At the r2SCAN with a full core hole level, an O atom (neighbours In at 2.00 Å (which has 5 O), In at 2.09 Å (5 O), In at 2.13 Å (6 O)) in amorphous In-Ga mixed oxide with a molar In-to-Ga ratio of 2:1 (defect-free, quenched sample 7, 1 eV broadening, energy scale calibrated to ZnO's measured peak) (remark: not checked against measurements; a learned potential made the glass) shows a peak cross-section of the O K-edge absorption (1st of 2 peaks) of 0.95 Mb and a peak cross-section of the O K-edge absorption (2nd of 2 peaks) of 0.75 Mb.
According to LAK with a full core hole on r2SCAN geometries, an O atom (neighbours Ga at 1.86 Å (which has 4 O), In at 2.18 Å (6 O), In at 2.18 Å (6 O)) in a-InGaZnO (In:Ga:Zn = 4:2:3) (defect-free, quenched sample 5, 1 eV broadening, energy scale calibrated to ZnO's measured peak) (remark: not checked against measurements; a learned potential made the glass) has a peak cross-section of the O K-edge absorption (1st of 4 peaks) of 1.05 Mb, a peak cross-section of the O K-edge absorption (2nd of 4 peaks) of 0.80 Mb, a peak cross-section of the O K-edge absorption (3rd of 4 peaks) of 0.70 Mb and a peak cross-section of the O K-edge absorption (4th of 4 peaks) of 0.34 Mb.
At the r2SCAN with half a core hole level, an O atom (neighbours Zn at 2.02 Å (which has 5 O), Zn at 2.05 Å (5 O), In at 2.20 Å (6 O), In at 2.26 Å (5 O)) in amorphous In-Zn oxide (In:Zn = 1:5) (defect-free, quenched sample 2, 1 eV broadening, energy scale calibrated to ZnO's measured peak) (remark: not checked against measurements; a learned potential made the glass) shows a peak cross-section of the O K-edge absorption (1st of 2 peaks) of 1.08 Mb and a peak cross-section of the O K-edge absorption (2nd of 2 peaks) of 1.00 Mb.
According to r2SCAN with a full core hole, an O atom (neighbours Zn at 2.01 Å (which has 4 O), Zn at 2.04 Å (5 O), In at 2.12 Å (5 O), In at 2.15 Å (5 O); 2.12 Å from the defect) at an O vacancy (charge +2; the missing O was bonded to 1 In, 1 Ga and 2 Zn; nearest metals Zn at 1.8 Å, In at 2.1 Å, Zn at 2.5 Å, Ga at 2.7 Å and Zn at 3.1 Å) in amorphous In-Ga-Zn oxide (In:Ga:Zn = 2:1:3) (1 eV broadening, energy scale calibrated to ZnO's measured peak) (remark: not checked against measurements; a learned potential made the glass; includes a lasting rearrangement of the glass) has a peak cross-section of the O K-edge absorption (1st of 5 peaks) of 0.82 Mb, a peak cross-section of the O K-edge absorption (2nd of 5 peaks) of 0.97 Mb, a peak cross-section of the O K-edge absorption (3rd of 5 peaks) of 0.51 Mb, a peak cross-section of the O K-edge absorption (4th of 5 peaks) of 0.62 Mb and a peak cross-section of the O K-edge absorption (5th of 5 peaks) of 0.49 Mb.